Simulation summary

| Formula | Symmetry | System | Theory | Remark | Result |
|---|---|---|---|---|---|
| 4H-carborundum | - | Y on the Si site, lowest formation energy configuration for each q | r2SCAN meta-GGA | not checked against measurements | relaxation volume ΔV_rel of the 0 charge state 14.1 Å³; biaxial strain coefficient of the formation energy, (001) plane, tensile strain positive, charge state q = 0 -419 meV/%; strain derivative of the defect formation energy for uniaxial stress along [100] (tensile strain positive), charge state 0, minimum over defect orientations -173 meV/%; highest slope of formation energy vs. tensile strain among defect orientations, uniaxial stress along [100], charge 0 -156 meV/% |
| trimolybdenum silicide | Pm-3n, No. 223 | Ti on the Mo site | r2SCAN meta-GGA | - | defect relaxation volume (216-site supercell) -0.1 Å³; separation between the defect atom and its nearest Mo neighbour 2.42 Å; Q_Bader(Ti), defect atom 1.21 e |
| diamond cubic elemental silicon | Fd-3m, No. 227 | Pt at a substitutional site, lowest formation energy configuration for each q | DD-r2SCAN | the spin is unsure | relaxation volume ΔV_rel of the 0 charge state -2.0 Å³; lowest (most negative or least positive) strain derivative of the formation energy among defect orientations, (001) biaxial tension, q = 0 -65 meV/%; maximum dE_f/dε over defect orientations for biaxial tensile strain in the (001) plane, charge state 0 162 meV/%; strain derivative of the defect formation energy for uniaxial stress along [110] (tensile strain positive), charge state 0, minimum over defect orientations -72 meV/%; highest slope of formation energy vs. tensile strain among defect orientations, uniaxial stress along [110], charge 0 76 meV/% |
| diamond (carbon) | - | B at a substitutional site complexed with Al at a substitutional site, lowest formation energy configuration for each q | r2SCAN meta-GGA | - | trace of the relaxation volume tensor for q = +1, EF at the VBM 10.8 Å³; V_rel (q = +1, EF = CBM) 11.6 Å³; minimum dE_f/dε over defect orientations for biaxial tensile strain in the (001) plane, q = +1, EF at the VBM -585 meV/%; maximum dE_f/dε over defect orientations for biaxial tensile strain in the (001) plane, q = +1, EF at the VBM -520 meV/%; dE_f/dε for uniaxial stress ∥ [110] (ε > 0 in tension, q = +1, EF = E_VBM, min. over orientations) -355 meV/%; maximum strain derivative of the defect formation energy over orientations, uniaxial tension along [110], charge state +1, Fermi level at the VBM -222 meV/% |
| fluorite-type cobalt disilicide | - | missing Co atom complexed with W on the Co site, at the global minimum of its migration energy profile | r2SCAN meta-GGA | not checked against measurements | defect relaxation volume 6.7 Å³ |
| dinickel silicide | Pnma, No. 62 | Si-on-Ni antisite defect, Ni site, Wyckoff 4c, nearest neighbor Si, dNN = 2.32 Å | r2SCAN meta-GGA | - | defect relaxation volume (192-site supercell) 3.1 Å³; separation between the defect atom and its nearest Ni neighbour 2.31 Å; distance of the Si defect atom from the centre of its site 0.27 Å; Q_Bader(Si), defect atom 0.33 e |
| rock-salt TiC | Fm-3m | Ru on Ti's site | r2SCAN meta-GGA | not checked against measurements | defect relaxation volume -1.5 Å³; slope of the defect formation energy versus biaxial strain in the (001) plane (tensile positive) 36 meV/%; formation energy change per unit tensile strain under [100] uniaxial stress 15 meV/% |
| TaSi2 | P6222 | off-center F on Ta's site | r2SCAN meta-GGA | - | defect relaxation volume (243-site supercell) 2.5 Å³; separation between the defect atom and its nearest Si neighbour 1.74 Å; distance of the F defect atom from the centre of its site 1.20 Å; Q_Bader(F), defect atom -0.95 e |